crystal, symmetry, functional, result
orthorhombic Fe5Ni6Al, "Immm, #71", BEEF-vdW, average DOS within approximately ±0.4 eV of the Fermi level 0.739 states/eV per atom; spin polarisation near the Fermi level -42.73 %; largest on-site spin moment 2.650 μB
trigonal Ta4Nb2C3, "P3m1, #156", TASK, average DOS within approximately ±0.2 eV of the Fermi level 0.228 states/eV per atom